Simulation summary

monoclinic NaB(OH)4 (sodium tetrahydroxoborate) (P21/c); r²SCAN+rVV10; electron mass within layers: 0.56 m_e; electron density of states mass: 0.55 m_e; effective density of conduction states at 300 K: 1e+19 per cm³; distance to the next conduction band: 1.10 eV; hole mass: 8.7 m_e; hole mass within layers: 6.5 m_e
monoclinic PdSe2Zr (P21/c); r²SCAN+rVV10; electron mass within layers: 0.80 m_e; electron density of states mass: 1.7 m_e; effective density of conduction states at 300 K: 5.6e+19 per cm³; distance to the next conduction band: 0.35 eV; hole mass: 0.67 m_e; hole mass within layers: 0.64 m_e